DFT results

monoclinic HfO2 (P21/c), defect pair of a W dopant on a Hf site and H in an interstitial position (W_Hf–H_i), charge 0, spin 1/2, about C1 symmetry, nucleus: W with 1 H at 1.64 Å and 7 O at 2.01 to 2.23 Å, part of the defect and with the most spin by HSE (remark: transition-metal guests' couplings missed their lab check; much of the isotropic part may be the PAW potential's error; the PAW potential made test molecules' isotropic parts too large; the orbital term is left out, and may be large; the isotropic part lacks core polarization; in a test radical the isotropic part was over 25% off the all-electron value) => isotropic ¹⁸³W hyperfine coupling a -214 MHz
ordered Hf0.5Zr0.5O2 (Pc), defect pair of a La dopant on a Hf site and a W dopant on a Hf site (La_Hf–W_Hf), polar orthorhombic phase, Hf and Zr in alternate (001) planes, charge -2, spin 3/2, about C1 symmetry, nucleus: W with 6 O at 2.07 to 2.19 Å, part of the defect and with the most spin by HSE (remark: transition-metal guests' couplings missed their lab check; much of the isotropic part may be the PAW potential's error; the PAW potential made test molecules' isotropic parts too large; the orbital term is left out, and may be large; the isotropic part lacks core polarization; in a test radical the isotropic part was over 25% off the all-electron value) => isotropic ¹⁸³W hyperfine coupling a -138 MHz